Computed values

B20 rhodium silicide, averaged over orientations, single crystal with fully diffuse surfaces by RPBE + a Boltzmann size-effect model (remark: not checked against measurements; its bulk resistivity comes from a calculation that missed its lab check; leaves out conduction by topological surface states) => ρ_film (5 nm, 295 K) 146 uOhm cm, ρ_film (10 nm, 295 K) 111 uOhm cm, ρ_film (20 nm, 295 K) 91.2 uOhm cm, ρ_film (50 nm, 295 K) 78.5 uOhm cm
Cu3Sn [P6_3/mmc], (10-10) top surface, current in that plane and perpendicular to [0001], single crystal with fully diffuse surfaces by r2SCAN + a Boltzmann size-effect model (remark: not checked against measurements; its bulk resistivity comes from a calculation that missed its lab check) => ρ_film (5 nm, 295 K) 15.1 uOhm cm, ρ_film (10 nm, 295 K) 11.6 uOhm cm, ρ_film (20 nm, 295 K) 9.63 uOhm cm
6R-CaSi2 [R-3m], (0001) top surface, current along [11-20], single crystal with fully diffuse surfaces by r2SCAN + a Boltzmann size-effect model (remark: not checked against measurements; its bulk resistivity comes from a calculation that missed its lab check) => ρ_film (5 nm, 295 K) 42.8 uOhm cm, ρ_film (10 nm, 295 K) 35.9 uOhm cm, ρ_film (20 nm, 295 K) 31.9 uOhm cm
L10 PdZn [P4/mmm], (001) top surface, current in that plane and perpendicular to [100], single crystal with fully diffuse surfaces by r2SCAN + a Boltzmann size-effect model (remark: not checked against measurements; its bulk resistivity comes from a calculation that missed its lab check) => ρ_film (5 nm, 295 K) 29.7 uOhm cm, ρ_film (10 nm, 295 K) 17.8 uOhm cm, ρ_film (20 nm, 295 K) 11.3 uOhm cm
CrB-type vanadium monoboride, (110) top surface, current in that plane and perpendicular to [001], single crystal with fully diffuse surfaces by r2SCAN + a Boltzmann size-effect model (remark: not checked against measurements; its bulk resistivity comes from a calculation that missed its lab check) => ρ_film (5 nm, 295 K) 19.9 uOhm cm, ρ_film (10 nm, 295 K) 14.7 uOhm cm, ρ_film (20 nm, 295 K) 11.9 uOhm cm
Pt8Ti [I4/mmm], (110) top surface, current in that plane and perpendicular to [001], single crystal with fully diffuse surfaces by r2SCAN + a Boltzmann size-effect model (remark: not checked against measurements; its bulk resistivity comes from a calculation that missed its lab check) => ρ_film (5 nm, 295 K) 20.4 uOhm cm, ρ_film (10 nm, 295 K) 16.9 uOhm cm, ρ_film (20 nm, 295 K) 14.8 uOhm cm
Au2TiAl [Fm-3m], (001) top surface, current along [110], single crystal with fully diffuse surfaces by RPBE + a Boltzmann size-effect model (remark: not checked against measurements; its bulk resistivity comes from a calculation that missed its lab check; the lattice has imaginary phonons at 295 K in one or more functionals) => ρ_film (5 nm, 295 K) 63.0 uOhm cm, ρ_film (10 nm, 295 K) 57.0 uOhm cm, ρ_film (20 nm, 295 K) 54.1 uOhm cm
Rh3V [Pm-3m], (001) top surface, current along [100], single crystal with fully diffuse surfaces by r2SCAN + a Boltzmann size-effect model (remark: not checked against measurements; its bulk resistivity comes from a calculation that missed its lab check) => ρ_film (5 nm, 295 K) 20.8 uOhm cm, ρ_film (10 nm, 295 K) 15.6 uOhm cm, ρ_film (20 nm, 295 K) 12.8 uOhm cm
γ′-AlCu3, (100) top surface, current along [001], single crystal with fully diffuse surfaces, with the a axis shorter than b by r2SCAN + a Boltzmann size-effect model (remark: not checked against measurements; its bulk resistivity comes from a calculation that missed its lab check) => ρ_film (5 nm, 295 K) 13.5 uOhm cm, ρ_film (10 nm, 295 K) 9.72 uOhm cm, ρ_film (20 nm, 295 K) 7.53 uOhm cm
L21 AlNi2Sc, (110) top surface, current in that plane and perpendicular to [1-10], single crystal with fully diffuse surfaces by r2SCAN + a Boltzmann size-effect model (remark: not checked against measurements; its bulk resistivity comes from a calculation that missed its lab check) => ρ_film (5 nm, 295 K) 17.3 uOhm cm, ρ_film (10 nm, 295 K) 15.5 uOhm cm, ρ_film (20 nm, 295 K) 14.5 uOhm cm
half-Heusler NiSbZn, averaged over orientations, single crystal with fully diffuse surfaces by r2SCAN + a Boltzmann size-effect model (remark: not checked against measurements; its bulk resistivity comes from a calculation that missed its lab check) => ρ_film (5 nm, 295 K) 17.0 uOhm cm, ρ_film (10 nm, 295 K) 12.5 uOhm cm, ρ_film (20 nm, 295 K) 10.0 uOhm cm, ρ_film (50 nm, 295 K) 8.56 uOhm cm
CaPd5 [P6/mmm], (0001) top surface, current in that plane and perpendicular to [11-20], single crystal with fully diffuse surfaces by r2SCAN + a Boltzmann size-effect model (remark: not checked against measurements; its bulk resistivity comes from a calculation that missed its lab check) => ρ_film (5 nm, 295 K) 27.2 uOhm cm, ρ_film (10 nm, 295 K) 24.7 uOhm cm, ρ_film (20 nm, 295 K) 23.3 uOhm cm
AlZr2 [I4/mcm], averaged over orientations, single crystal with fully diffuse surfaces by PBEsol + a Boltzmann size-effect model (remark: not checked against measurements; its bulk resistivity comes from a calculation that missed its lab check) => ρ_film (5 nm, 295 K) 65.0 uOhm cm, ρ_film (10 nm, 295 K) 58.3 uOhm cm, ρ_film (20 nm, 295 K) 55.1 uOhm cm, ρ_film (50 nm, 295 K) 53.4 uOhm cm
η2-CuAl [C2/m], (011) top surface, current in that plane and perpendicular to [01-1], single crystal with fully diffuse surfaces by r2SCAN + a Boltzmann size-effect model (remark: not checked against measurements; its bulk resistivity comes from a calculation that missed its lab check) => ρ_film (5 nm, 295 K) 23.7 uOhm cm, ρ_film (10 nm, 295 K) 15.1 uOhm cm, ρ_film (20 nm, 295 K) 10.5 uOhm cm
Ta2N [P-3m1], (11-20) top surface, current along [0001], single crystal with fully diffuse surfaces by r2SCAN + a Boltzmann size-effect model (remark: not checked against measurements; its bulk resistivity comes from a calculation that missed its lab check) => ρ_film (5 nm, 295 K) 19.7 uOhm cm, ρ_film (10 nm, 295 K) 16.0 uOhm cm, ρ_film (20 nm, 295 K) 14.3 uOhm cm
metallic lithium [Im-3m], (110) top surface, current in that plane and perpendicular to [1-11], single crystal with fully diffuse surfaces by r2SCAN + a Boltzmann size-effect model => ρ_film (5 nm, 295 K) 18.9 uOhm cm, ρ_film (10 nm, 295 K) 14.7 uOhm cm, ρ_film (20 nm, 295 K) 12.3 uOhm cm